With r2SCAN, we obtain for orthorhombic Co2Ni5Ir (No. 71) a modulus of the Co atomic spin moment with SO coupling of 2.03 Bohr magnetons, a modulus of the Ni atomic spin moment with SO coupling of 0.84 Bohr magnetons, a modulus of the Ir atomic spin moment with SO coupling of 0.57 Bohr magnetons and a net spin moment μS from a spin-orbit calculation of 8.23 μB per formula unit. Calculations on FrCr(CO3)2 (R-3) with r2SCAN+U yield a modulus of the Cr atomic spin moment with SO coupling of 2.47 Bohr magnetons and a net spin moment μS from a spin-orbit calculation of 3.00 μB per formula unit. With r2SCAN, we obtain for HfCoIrIn (F-43m) a modulus of the Co atomic spin moment with SO coupling of 1.57 Bohr magnetons. Calculations on rhombohedral Sr6BiFe(BO3)6 (No. 148) with r2SCAN+U yield a modulus of the Fe atomic spin moment with SO coupling of 4.05 Bohr magnetons and a net spin moment μS from a spin-orbit calculation of 5.00 μB per formula unit. With r2SCAN, we obtain for Am2(CN2)3 (C2/m) a modulus of the Am atomic spin moment with SO coupling of 5.35 Bohr magnetons and a net spin moment μS from a spin-orbit calculation of 11.69 μB per formula unit. Calculations on orthorhombic LiCuNpS3 (No. 63) with r2SCAN yield a modulus of the Np atomic spin moment with SO coupling of 2.82 Bohr magnetons. Calculations on cubic ScZrCoPt (No. 216) with r2SCAN yield a modulus of the Co atomic spin moment with SO coupling of 1.69 Bohr magnetons. Calculations on NpSnCl6 (R-3) with r2SCAN+U yield a modulus of the Np atomic spin moment with SO coupling of 2.74 Bohr magnetons and a net spin moment μS from a spin-orbit calculation of 2.87 μB per formula unit. Calculations on trigonal PbNiAtO6 (No. 149) with r2SCAN+U yield a modulus of the Ni atomic spin moment with SO coupling of 1.69 Bohr magnetons. Calculations on orthorhombic Ti2VIr3 (No. 47) with r2SCAN yield a modulus of the V atomic spin moment with SO coupling of 0.91 Bohr magnetons and a net spin moment μS from a spin-orbit calculation of 0.90 μB per formula unit. Calculations on triclinic Y6CoI10 (No. 2) with r2SCAN+rVV10 yield a modulus of the Co atomic spin moment with SO coupling of 0.50 Bohr magnetons and a net spin moment μS from a spin-orbit calculation of 1.00 μB per formula unit. With r2SCAN, we obtain for rhombohedral Li4AmSb2 (No. 166) a modulus of the Am atomic spin moment with SO coupling of 6.49 Bohr magnetons and a net spin moment μS from a spin-orbit calculation of 6.86 μB per formula unit. Calculations on PbBiPuO6 (P-31c) with r2SCAN yield a modulus of the Pu atomic spin moment with SO coupling of 1.10 Bohr magnetons. Calculations on TlMgVCl6 (C2/c) with r2SCAN+U+rVV10 yield a modulus of the V atomic spin moment with SO coupling of 1.75 Bohr magnetons and a net spin moment μS from a spin-orbit calculation of 2.00 μB per formula unit. Calculations on monoclinic Cs2NpF7 (No. 15) with r2SCAN+U yield a modulus of the Np atomic spin moment with SO coupling of 1.66 Bohr magnetons and a net spin moment μS from a spin-orbit calculation of 1.88 μB per formula unit. With r2SCAN, we obtain for orthorhombic HfZr2Co (No. 63) a modulus of the Co atomic spin moment with SO coupling of 0.88 Bohr magnetons. With r2SCAN+U, we obtain for tetragonal CoPtSbO6 (No. 102) a modulus of the Co atomic spin moment with SO coupling of 3.01 Bohr magnetons. Calculations on hexagonal La3CoGa3Sn2 (No. 189) with r2SCAN yield a modulus of the Co atomic spin moment with SO coupling of 1.03 Bohr magnetons and a net spin moment μS from a spin-orbit calculation of 0.65 μB per formula unit. Calculations on monoclinic FrHgF4 (No. 15) with r2SCAN yield a modulus of the Hg atomic spin moment with SO coupling of 0.33 Bohr magnetons and a modulus of the F atomic spin moment with SO coupling of 0.16 Bohr magnetons. With r2SCAN, we obtain for tetragonal MgVSn4 (No. 140) a modulus of the V atomic spin moment with SO coupling of 2.34 Bohr magnetons and a net spin moment μS from a spin-orbit calculation of 2.69 μB per formula unit. Calculations on Rb3PaPu3Se8 (R-3m) with r2SCAN+rVV10 yield a modulus of the Pa atomic spin moment with SO coupling of 0.84 Bohr magnetons, a modulus of the Pu atomic spin moment with SO coupling of 4.67 Bohr magnetons and a net spin moment μS from a spin-orbit calculation of 15.50 μB per formula unit. With r2SCAN, we obtain for monoclinic Sr2AgWO6 (No. 12) a modulus of the Ag atomic spin moment with SO coupling of 0.41 Bohr magnetons. With r2SCAN, we obtain for monoclinic Sr3La2PuN6 (No. 12) a modulus of the Pu atomic spin moment with SO coupling of 2.19 Bohr magnetons, a modulus of the N atomic spin moment with SO coupling of 0.10 Bohr magnetons and a net spin moment μS from a spin-orbit calculation of 1.89 μB per formula unit. Calculations on orthorhombic SrNpO3 (No. 74) with r2SCAN yield a modulus of the Np atomic spin moment with SO coupling of 2.44 Bohr magnetons. Calculations on monoclinic Ac2Fe2Si2C (No. 12) with r2SCAN yield a modulus of the Fe atomic spin moment with SO coupling of 1.80 Bohr magnetons. Calculations on cubic CoRuZnSn (No. 216) with r2SCAN yield a modulus of the Co atomic spin moment with SO coupling of 1.21 Bohr magnetons. Calculations on monoclinic CsAcCoO4 (No. 11) with r2SCAN+U yield a modulus of the Co atomic spin moment with SO coupling of 2.93 Bohr magnetons and a modulus of the O atomic spin moment with SO coupling of 0.38 Bohr magnetons. Calculations on LiYbO2 (I41/amd) with r2SCAN yield a modulus of the Yb atomic spin moment with SO coupling of 0.86 Bohr magnetons and a net spin moment μS from a spin-orbit calculation of 0.91 μB per formula unit. Calculations on triclinic Bi6TcO12 (No. 2) with r2SCAN yield a modulus of the Tc atomic spin moment with SO coupling of 0.48 Bohr magnetons. With r2SCAN, we obtain for tetragonal V2CoNiIr2Al2 (No. 115) a modulus of the V atomic spin moment with SO coupling of 0.84 Bohr magnetons, a modulus of the Co atomic spin moment with SO coupling of 1.62 Bohr magnetons, a modulus of the Ni atomic spin moment with SO coupling of 0.71 Bohr magnetons and a net spin moment μS from a spin-orbit calculation of 4.10 μB per formula unit. With r2SCAN, we obtain for Pd2MnSn (P4/mmm) a modulus of the Mn atomic spin moment with SO coupling of 4.28 Bohr magnetons. Calculations on triclinic MgHfV2O6 (No. 1) with r2SCAN+U yield a modulus of the V atomic spin moment with SO coupling of 1.50 Bohr magnetons.